Calculated properties

At the r2SCAN meta-GGA level, In2Ga3N5 (C2) shows a me* of 0.10 mₑ.

At the PBE+D3(BJ) level, In4AlGa3S4Se4 (Pm) shows a me* of 0.14 mₑ.

According to DFT (PBE), AgCuBr2 (R3m) has a me* of 0.14 mₑ.

According to DFT (PBE), Zn5S4Se (R3m) has a me* of 0.15 mₑ.

According to DFT (PBEsol), HfZrGeTiO8 (I-4) has a me* of 2.21 mₑ.

According to rev-vdW-DF2, a sheet of PbHgTe2 (P3m1) (1 layer) has a me* of 0.06 mₑ.

At the DFT-LDA level, BiSbSe2Te (R3m) (remark: doubtful: the gap is so narrow that the bands may be inverted) shows a me* of 0.10 mₑ.

According to PBE+D3(BJ), SnSSe (C2/m) (remark: doubtful) has a me* of 0.32 mₑ.

At the DFT (PBE) level, Li4TaNb3O12 (R3) (remark: doubtful) shows a me* of 1.28 mₑ.

At the r2SCAN meta-GGA level, cubic cesium lead chloride shows a me* of 0.28 mₑ.

According to LAK, Mg6SeSTe4 (Cm) (remark: doubtful) has a me* of 0.26 mₑ.

According to DFT (PBEsol), GaAlSb2 (Cm) has a me* of 0.05 mₑ.

At the DFT (PBEsol) level, Mg3Cd3Zn6Se8S4 (Cm) shows a me* of 0.12 mₑ.

According to DFT (PBE), Al8SbAs5Bi2 (I-42m) has a me* of 0.06 mₑ.

According to PBE+D3(BJ), Sb2SeS2 (Pnma) has a me* of 0.38 mₑ.

At the PBE+D3(BJ) level, In5GaAl4P10 (Pm) (remark: doubtful) shows a me* of 0.39 mₑ.